Simulation summary

Formula  Symmetry  Theory  E$_{form}$ [eV/atom]  lab value
Bi$_{2}$IrVTe$_{6}$  #143  r2SCAN+rVV10  -0.29  -
CdMn$_{4}$O$_{5}$  #82  r2SCAN+U  -1.81  -
Sc$_{3}$AlN$_{4}$  #217  r²SCAN  -1.91  -
ScMgAg  #189  r²SCAN  -0.18  -
rutile-type SiO$_{2}$  -  r²SCAN  -2.88  formation enthalpy -874.4 kJ/mol (stishovite, 298 K)
Bi$_{2}$ZnFeTe$_{5}$  #6  r2SCAN+rVV10  -0.25  -
Ru$_{2}$O$_{5}$  #15  r²SCAN  -1.03  -
RuCu  #164  r²SCAN  0.04  -
Ga5RuO4  C2/m  r²SCAN  -1.45  -
PdTe  #160  r²SCAN  -0.37  PdTe (P63/mmc): formation enthalpy -9 kcal/mol (298 K)
BiMoO$_{4}$  #33  r2SCAN+U  -1.76  -
La$_{2}$SnO$_{5}$  #14  r2SCAN+rVV10  -3.13  -
HfSi$_{2}$N$_{4}$  #14  r2SCAN+rVV10  -1.47  -
Mn$_{7}$C  #139  r²SCAN  0.01  -
Rh$_{2}$ZrS$_{5}$  #143  r2SCAN+rVV10  -1.01  -
K$_{8}$Ag$_{2}$WS$_{8}$  #5  r²SCAN  -1.06  -
MnGa$_{3}$O$_{6}$  #2  r2SCAN+U  -2.12  -
Ti$_{2}$AsF  #63  r2SCAN+rVV10  -1.39  -
Mg$_{7}$Si$_{2}$Sb$_{2}$  #35  r²SCAN  -0.30  -
Cr$_{8}$B  #186  r²SCAN  0.12  -
TiCr2Ir3  Cmmm  r²SCAN  -0.50  -
BaTi$_{2}$Se$_{5}$  #11  r²SCAN  -1.58  -
BiRuTaO$_{7}$  #14  r2SCAN+rVV10  -1.78  -
ScGa$_{3}$O$_{3}$  #12  r²SCAN  -2.05  -